- Cl elimination, SiCl3OCH(CH2N(CH3)2)(CH3)* → SiCl2OCH(CH2N(CH3)2)(CH3)* + Cl*, on Ni/Si-terminated NiSi(010) (b < a < c axis convention): rev-vdW-DF2 (remark: this method missed its lab check; the surface itself rearranges; it probably has a faster way to split; DFT didn't follow the whole path) activation energy (E_a) relative to the adsorbed reactant state 0.65 eV, E_TS − E(gas-phase reactant) -0.77 eV
- amorphous HfO2 with 6.7 OH per nm², band of the O-H stretch of weakly hydrogen-bonded OH bonded to two Hf (the lower in wavenumber of 2 such; one mode per cell) at the reacting site before the step O-HfCl3* + H2O → O-HfCl2(OH)* + HCl (earlier: HfCl4 binds at O-H and loses Cl as HCl), 1.2 nm² cell: r2SCAN+rVV10 (remark: such values missed their lab check in r2SCAN+rVV10; one small patch, and a learned potential made the glass) harmonic vibrational frequency 3674 cm⁻¹, harmonic wavenumber after deuteration (H → D) 2676 cm⁻¹
- amorphous oxide of Ga and Zn in the atomic ratio 1:2, O atom (bonded to 2 Ga and 2 Zn; 2.74 Å from the defect) at an O vacancy holding one H (charge +1; as H on metal; the missing O was bonded to 3 Ga; nearest metals Ga at 1.8 Å, Ga at 1.9 Å, Ga at 2.5 Å, Zn at 3.4 Å and Zn at 3.6 Å): LAK on r2SCAN geometries (remark: such values missed their lab check; a learned potential made the glass; includes a lasting rearrangement of the glass) ¹⁷O QCC (C_Q) -3.21 MHz
- bare β-Si3N4(0001), surface Si atom (bonded to 3 N, and to F of the adsorbate; 0.2 Å below the adsorbate-free surface's top heavy atom; Si-N 1.68 to 1.75 Å, Si-adsorbate F 1.57 Å; one of 3 alike) beside reacted SF6 (split into F2S (on N) and 4 × F (on Si)), coverage 0.67 per nm²: PBEsol ΔSCF on r2SCAN+rVV10 geometries (remark: its lab check passed, but had no case like this; the surface is metastable, as it has a lower form; other products may be lower) Si 2p3/2 BE (vs. E_vac of the adsorbate-free surface, one-point calibration to experiment) 107.25 eV, ΔE_B(Si 2p3/2) relative to the substrate line 0.52 eV
- 4H-silicon carbide, Sc atom occupying a Si lattice site next to a P atom occupying a C lattice site, 4H polytype, charge 0, C3v symmetry, atom: the defect's P, with 3 Si and 1 Sc as neighbours: DFT (r2SCAN) highest local vibrational mode (LVM) frequency with only this atom allowed to move 464 cm⁻¹, second-highest vibrational wavenumber from the single-atom partial Hessian (all other atoms frozen) 462 cm⁻¹, single-atom vibrational frequency in the softest direction with all other atoms frozen 437 cm⁻¹
- Cu substituting for Al at the coincidence interface of Al3Sc(111) with Si-terminated 3C-SiC(111), most stable site, one solute atom per 1.16 nm², matched at 4:13 surface cells, rotated by 13.9°, SiC strained by 4.1% and 4.1%: DFT (r2SCAN) (remark: an idealized interface, with no sites tried inside the SiC) copper solute atomic volume from Voronoi analysis 17.0 Å^3
- AlN(0001), with three F for every four top Al atoms, surface F atom (bonded to 2 Al; 0.3 Å below the adsorbate-free surface's top heavy atom; one of 2 alike) beside reacted CF2 (split into C (on Al and N) and 2 × F (on Al)), coverage 1.00 per nm²: r2SCAN+rVV10 (remark: the slab has an unscreened polarization field; other products may be lower) distance from F to its nearest bonded Al neighbour 1.76 Å, maximum F–Al bond length 1.94 Å
- La2Si2O7 glass, reaction Si-O + NH3 → Si-NH2 + H-O of one molecule with one Si-O bond, single site picked for low TS energy, d(Si–O) = 1.62 Å, attacked Si coordination 4 O, leaving O coordination 1 Si + 2 La, angles to the bond at that O = 85°, 125°: r2SCAN on r2SCAN+rVV10 geometries (remark: not checked against measurements; a learned potential made the glass; other bonds change too; the search is unsure in glasses with a metal) pre-reaction complex (PRC) formation energy from the free gas molecule and the empty glass host -0.84 eV
- bare rutile SnO2(110), surface Sn atom (bonded to 5 O, and to O of the adsorbate; 1.5 Å below the adsorbate-free surface's top heavy atom; one of 2 alike) beside reacted acetic acid (split into C2H3O2 (on Sn) and H (on O)), coverage 0.78 per nm²: PBEsol ΔSCF on r2SCAN+rVV10 geometries (remark: its lab check passed, but had no case like this; its calibration, in a metal, may not carry over; other products may be lower) Sn 3d5/2 BE (vs. E_vac of the adsorbate-free surface, one-point calibration to experiment) 492.92 eV
- cubic nickel disilicide (NiSi2) [Fm-3m], migration of the C interstitial: r2SCAN+rVV10 on rescaled r2SCAN geometries (remark: not checked against measurements) 3D migration energy barrier E_m without zero-point correction 0.54 eV, migration energy E_m for three-dimensional diffusion including r2SCAN ZPE 0.52 eV
- zircon-type hafnium silicate, P atom occupying a Si lattice site next to a N atom occupying an O lattice site, charge +1, spin 1/2, about Cs symmetry, nucleus: O with 1 Si at 1.63 Å and 2 Hf at 2.11 to 2.31 Å, 2.8 Å from the atom with the most spin, mean of 2 alike: hybrid DFT (HSE06) Fermi contact hyperfine coupling a_iso of ¹⁷O -7.26 MHz, axial component of the ¹⁷O hyperfine tensor, (A∥ − A_iso)/2 -4.13 MHz, site spin magnetisation (Voronoi-cell integration) 0.023 electrons, atomic s spin population ρ_s (PAW sphere) 0.001 electrons, p-orbital spin population in the atom's PAW sphere 0.019 electrons
- bixbyite indium(III) oxide, Zn atom occupying an In lattice site next to a N atom occupying an O lattice site, charge -1, spin 1/2, on the In site with 6 O at a mean 2.19 Å, about C1 symmetry, nucleus: In with 1 N at 2.11 Å and 5 O at 2.20 to 2.23 Å, 2.11 Å from the atom with the most spin: PBEsol on HSE06 geometries ¹¹⁵In nuclear quadrupole coupling constant -204 MHz, site spin magnetisation (Voronoi-cell integration) -0.006 electrons
- NaCl-type MgO supercell (16 f.u.) with 1 Ti substituting for Mg and 1 Mg vacancy, most favorable arrangement found, cell and ions relaxed, space group I4/mmm, referred to pseudo-cubic axes a ≤ b ≤ c: r2SCAN+rVV10 (remark: not checked against measurements) a-axis lattice constant 4.185 Å, lattice parameter b 4.185 Å, c lattice parameter 4.205 Å, V per formula unit 18.42 Å^3
- rutile GeO2 [P42/mnm], Al on Ge's site next to Al on Ge's site, charge 0, spin 1, about Cs symmetry, nucleus: Ge with 6 O at 1.83 to 1.97 Å, 1.97 Å from the atom with the most spin: DD-PBE0 on HSE06 geometries ⁷³Ge quadrupolar coupling constant 20.6 MHz, site spin magnetisation (Voronoi-cell integration) -0.008 electrons
- amorphous InGaZnO4 surface carrying 6.9 × 10¹⁴ OH/cm², band of the bend of OH bonded to Ga and In (the lower in wavenumber of 2 such; one mode per cell) at the reacting site before the step O-AlCl2* + H2O → O-AlCl(OH)* + HCl (earlier: AlCl3 monomer binds at O-H and loses Cl as HCl), cell area 1.2 nm²: rev-vdW-DF2 (remark: not checked against measurements; one small patch, and a learned potential made the glass) IR intensity per cell from the dynamic dipole normal to the surface 1.3 km/mol
- hydrogen-terminated silicon (111) with one Si-H bond per top-layer atom, etch step (*Si)GeH2(OH) + HF(g) + H2O(g) → *SiH + GeH2F(OH)(g) + H2O(g) (HF breaking the last Ge-Si back bond, with H2O as the proton's relay), 1.15 nm² surface cell: rev-vdW-DF2//r2SCAN+rVV10 (remark: r2SCAN+rVV10 missed its lab check on barriers; a higher saddle may lie on the way; a lower path may exist; the reference surface relaxed to a lower form; the saddle covers only part of the step) E_act (adsorbed reactants → TS) 1.83 eV, barrier height relative to the separated reactants 0.89 eV, reverse activation barrier with respect to the adsorbed final state 1.54 eV
- aqueous species Hg(C3H4N2)2(H2O)2²⁺, distorted seesaw, singlet, ligand bound by 2 ring N, protonated at ring N ×2; ligand, in any protonation state: pyrazole: ωB97M-V/SMD//B3LYP-D4 with no outer waters intrinsic atomic orbital partial charge on mercury 1.39 e, mean intrinsic atomic orbital charge per pyrazole ligand 0.25 e, mean q_IAO per H₂O ligand 0.06 e, IAO partial charge of the most positively charged hydrogen atom 0.429 e
- an antiparallel bilayer of GaSe-type AlSe on GaSe midway between AbbA BaaB and AbbA CbbC stacking, sites lettered from the bottom, anions in capitals, strained to a common lattice: HSE06-D3(BJ) on r2SCAN+rVV10 geometries (remark: not checked against measurements) electrostatic potential of the top vacuum region relative to the bottom one 21.3 mV
- Al(CH3)2Cl adsorbed on Al-terminated γ-TiAl(110) precovered with 17.5 Al per nm², surface cell area 1.37 nm²: rev-vdW-DF2 (remark: an adsorbed state may be short-lived) q_Bader(ads) -0.28 e, ΔΦ (after minus before adsorption) 0.11 eV, highest harmonic vibrational frequency of the adsorbate 2996 cm⁻¹
- orthorhombic antipolar Hf0.5Zr0.5O2 (space group No. 61, Pbca) containing holmium on 12.5% of its cation sites and charge-balancing oxygen vacancies on 3.12% of its O sites, 0 GPa, Hf14Zr14Ho4O62 quasirandom supercell, single configuration: r2SCAN+rVV10 volume per cation 34.09 Å^3
- a 2-atom Fe cluster on monolayer MoTe2, lowest form found, unreacted with the surface: DFT (PBEsol) (remark: the same calculation in r2SCAN+rVV10 missed its lab check; an atom lies within the surface; rests on an intact structure that is metastable against reacting with the surface) E_form per atom (vs. bulk metal) 2.42 eV, average binding energy per atom of the supported cluster, free-atom reference (positive = bound) 3.24 eV
- amorphous In-Ga-Zn oxide (In:Ga:Zn = 3:1:1), 12 O atoms (those within 4 Å of the defect) at interstitial H (charge -1; as H on metal; nearest metals In at 1.9 Å, In at 2.0 Å, Zn at 2.7 Å, Ga at 2.9 Å and In at 3.4 Å): DFT (r2SCAN) (remark: not checked against measurements; a learned potential made the glass; usually not the lowest form at this charge; without the cell's charged background, about 0.2 eV higher per unit of positive charge) mean initial-state chemical shift in O 1s binding energy with respect to the same sites in the defect-free host -0.06 eV
- Hf-doped 2H-MoSe2 (P63/mmc) with 4.17% of Mo sites substituted (6.7×10²⁰ cm⁻³), layered bulk, neutral dopants in a periodic supercell, undoped r2SCAN+rVV10 lattice parameters, without SOC: HSE06 on r2SCAN+rVV10 geometries (remark: not checked against measurements; its carriers are neither clearly free nor bound) height of the conduction valley at 0.25 of the K-to-H distance above the conduction band minimum in the pristine host 0.170 eV, change upon doping in the energy offset from the CBM of the conduction valley at fractional position 0.25 on the path from K to H 0.012 eV, depth of the valence valley at K below the valence band edge in the undoped host 0.272 eV
- Sb on Ta's site in amorphous Ta4N5, mean over sites: DFT (r2SCAN) (remark: not checked against measurements; a learned potential made the glass; other atoms move most in some hops; some hops don't start from their lowest state; sites were chosen for an easy hop of the host's atom) migration energy for exchange with a neighbouring Ta vacancy 0.84 eV